DFT results

Q: What does DFT (r2SCAN) give for the F–H complex (F(O)–H(i)) in α-quartz silicon dioxide (charge 0, C1 symmetry, local vibrational mode: the 2nd highest of 4, a bend or wag of H across its bond to Si, in a phonon gap) (remark: its lab check passed, but had no case like this)?
A: The harmonic vibrational wavenumber is 953 cm⁻¹ and the ω_harm (²⁸Si → ³⁰Si at one Si 1.44 Å from defect H) is 951 cm⁻¹.

Q: What does r2SCAN+rVV10 give for the band of the scissor of CH2 bonded to C and N (mixed with the antisymmetric deformation of CH3 bonded to C; 2 modes per cell) at the reacting site after the step Si-H* + Hf(NEtMe)4 → Si-Hf(NEtMe)3* + HNEtMe on H–Si(111) (one Si–H bond per surface Si) (supercell cross-section 1.2 nm²) (remark: the product may have lower forms)?
A: The mean harmonic wavenumber weighted by IR intensity is 1491 cm⁻¹.

Task: estimate the PBEsol at r2SCAN's lattice result for the Cl–P complex (Cl(C)–P(C)) in 4H-silicon carbide (4H polytype, charge -1, C1 symmetry, local vibrational mode: the highest of 2, in a phonon gap) (remark: its lab check passed, but had no case like this).
Answer: harmonic vibrational wavenumber 643 cm⁻¹

Task: estimate the DFT-PBEsol result for the band of the bend of NH bonded to two Si (the higher in wavenumber of 2 such; one mode per cell) at the reacting site before the step N-H* + SiMe2(NMe2)2 → N-SiMe2(NMe2)* + HNMe2 on β-Si3N4(0001) with surface densities of 6.0 nm⁻² for NH2 and 6.0 nm⁻² for NH (supercell cross-section 1.5 nm²) (remark: such values missed their lab check in r2SCAN+rVV10).
Answer: ω_harm 1186 cm⁻¹

Q: What does r2SCAN+rVV10 give for the band of the O-H stretch of hydrogen-bonded OH2 bonded to Ga (the highest in wavenumber of 5 such; one mode per cell) on GaN(0001) with OH and H2O coadsorbed in a 3:1 ratio and occupying all top-layer Ga sites (supercell cross-section 1.0 nm²) (remark: the slab has an unscreened polarization field)?
A: The ω_harm is 3286 cm⁻¹ and the harmonic frequency with H replaced by D is 2396 cm⁻¹.

Task: estimate the PBEsol at r2SCAN's lattice result for the N–N complex (N(i)–N(i)) in monoclinic hafnium dioxide (charge -1, Ci symmetry, local vibrational mode: the only one, mainly a stretch of N-N) (remark: its lab check passed, but had no case like this).
Answer: harmonic vibrational wavenumber 1970 cm⁻¹

Task: estimate the r2SCAN+rVV10 result for a gain peak (mostly the Ge-H stretch of GeH bonded to three Ge) in the infrared difference spectrum (after less before, reacting groups only, field normal to the surface, 20 cm-1 line width) of the step Ge-H* + HfCl4 → Ge-HfCl3* + HCl on hydrogen-terminated germanium (100)-(2×1) with one hydrogen atom at each end of every dimer (supercell cross-section 1.3 nm²) (remark: the product may have lower forms).
Answer: ω_harm 2038 cm⁻¹

Task: estimate the r2SCAN+rVV10 result for the band of the C-H stretch of CH3 bonded to N (the highest in wavenumber of 3 such; one mode per cell) at the reacting site after the step SiMe3(NMe2) → SiMe3* + NMe2* on bare α-Al2O3(0001) (1.4 nm² cell) (remark: such values missed their lab check in r2SCAN+rVV10; the product may have lower forms).
Answer: ω_harm 3051 cm⁻¹, anharmonic frequency (Morse estimate) 2921 cm⁻¹ and harmonic frequency with H replaced by D 2254 cm⁻¹